compound	space group	case	theory	remark	work function Φ [eV]
tetragonal Au1 In8(100)	I4/mmm, no. 139	d$_{slab}$ = 19.6 Å	BEEF-vdW	-	4.01
tetragonal Ag3 Te2(101)	P-42$_1$m, no. 113	d$_{slab}$ = 8.3 Å	DFT-PBEsol	-	5.18
cubic Bi1 Cs1 Na2(110)	Fm-3m, no. 225	d$_{slab}$ = 8.6 Å	DFT (LDA)	-	2.56
Pd2GeSi	P21	(100) surface, 9.8 Å film	DFT-HSE06	-	4.54
TiNiGe2	P4/nmm	(101) surface, 10.1 Å film	DFT-PBEsol	-	4.74
tetragonal tantalum phosphide (TaP)	I4$_1$md, no. 109	(100)-oriented surface, d$_{slab}$ = 9.9 Å	DFT-HSE06	doubtful	4.95
tetragonal Hf1 Si2 Ti2(101)	P4/mbm, no. 127	d$_{slab}$ = 10.5 Å	DFT-r2SCAN	-	3.70
hexagonal FeGe	P6/mmm	(10-11) surface, 4.8 Å film	HSE12s	doubtful	4.98
tetragonal Ag3 Pt2(110)	P4$_2$/m, no. 84	d$_{slab}$ = 8.9 Å	r2SCAN+SOC	-	4.69
monoclinic Rh1 Sn1 Y2(010)	P2$_1$/m, no. 11	d$_{slab}$ = 5.8 Å	DFT-r2SCAN	-	3.32
Ag4CuS2	R-3m	(0001) surface, 14.2 Å film	DFT (LDA)	-	4.93
tetragonal P2 Sc1 Zr1(110)	P4/mmm, no. 123	d$_{slab}$ = 10.5 Å	DFT-r2SCAN	doubtful	3.66
tetragonal Ag4 Sc1 Ti1(110)	P4/mmm, no. 123	d$_{slab}$ = 9.7 Å	DFT-r2SCAN	-	4.12
monoclinic Ag2 Ba2 Sn1(010)	C2/c, no. 15	d$_{slab}$ = 9.4 Å	r2SCAN+D3(BJ)	-	2.69
Al2 Ge2 Sr3	-	slab model of the (010) surface, ≈7-Å-thick layer	AM05	-	2.25
monoclinic Ir1 Se4 Sn1	C2/m, no. 12	2D sheet, 2 monolayers	DFT (LDA)	-	5.85